Computed values

Formula & Symmetry & Case & Theory & Remark & Result \\
\hline
Si$_{7}$Ge & P-43m & (001) biaxial strain, ε = +2.4% & PET-MAD-S 1.6 (machine-learned potential) & - & energy relative to the unstrained cell 10.47 meV/atom; mean in-plane stress, positive in tension 3.307 GPa \\
InGaSb2 & P3m1 & +3% uniaxial strain along [1-100], other dimensions held & PET-OMAD-S (machine-learned potential) & - & energy relative to the unstrained cell 6.173 meV/atom; uniaxial stress, positive in tension 2.050 GPa \\
SrHfCu$_{10}$ & P6/mmm & (10-10) biaxial strain, ε$_{∥}$ = +1.5%, ε$_{⊥}$ = 0 & SevenNet-l3i5 (machine-learned potential) & - & energy relative to the unstrained cell 4.951 meV/atom; mean in-plane stress, positive in tension 3.412 GPa \\
KPtS$_{6}$I & P312 & (10-10) biaxial strain, ε = +0.75% & DFT (PBEsol) & - & energy relative to the unstrained cell 0.267 meV/atom; mean in-plane stress, positive in tension 0.237 GPa \\
MgAl & R-3m & [1-100] axis strained uniaxially by -2% & MEAM (force field) & - & energy relative to the unstrained cell 1.425 meV/atom; uniaxial stress, positive in tension -1.158 GPa \\
rock salt YN & Fm-3m & [110] axis strained uniaxially by -1.5% & DFT (PBEsol) & - & energy relative to the unstrained cell 3.183 meV/atom; uniaxial stress, positive in tension -4.766 GPa \\
CdHgAsBr & R3m & [0001] axis strained uniaxially by -1.2% & DFT (PBEsol) & - & energy relative to the unstrained cell 0.600 meV/atom; uniaxial stress, positive in tension -0.505 GPa \\
Mo$_{4}$S$_{5}$SeTe$_{2}$ & Cm & (100) biaxial strain, ε = -0.75% & rev-vdW-DF2 & - & energy relative to the unstrained cell 1.598 meV/atom; mean in-plane stress, positive in tension -1.633 GPa \\
Hf$_{2}$Zr$_{3}$O$_{10}$ & C2/m & [001]–[010] shear strain: +1.5% & DFT (PBEsol) & - & energy relative to the unstrained cell 0.521 meV/atom; shear stress 1.049 GPa \\
Zr$_{5}$Ge$_{3}$ & P6$_{3}$/mcm & [0001] axis strained uniaxially by +3% & DFT (PBEsol) & doubtful & energy relative to the unstrained cell 11.63 meV/atom \\
HfTiN & Pmn21 & +2.4% biaxial strain in the (010) plane, other dimensions held & PET-OMAD-S (machine-learned potential) & - & energy relative to the unstrained cell 16.95 meV/atom; mean in-plane stress, positive in tension 7.750 GPa \\
MoTe$_{2}$ & - & 2D slab, biaxially strained in plane by -1.2% & PET-OMat-S (machine-learned potential) & - & energy relative to the unstrained cell 3.457 meV/atom; mean in-plane stress, positive in tension -1.288 N/m \\